{"compound": "Ge4S6SeTe", "space_group": "R3m", "method": "PET-OMat-S (machine-learned potential)", "softest optical mode frequency at q = 0 (negative if unstable) [cm⁻¹]": 65.29}
{"compound": "potassium hydrosulfide", "space_group": "No. 63", "method": "r²SCAN-L", "cell volume per atom [A^3/atom]": 22.2}
{"compound": "KReCl6", "space_group": "No. 148", "method": "r2SCAN", "net magnetization [μB/atom]": 0.25}
{"compound": "Y4As3S", "space_group": "No. 65", "method": "r²SCAN+rVV10", "remark": "doubtful: it includes the strain energy of another functional's geometry", "formation energy from the elements [eV/atom]": -2.01}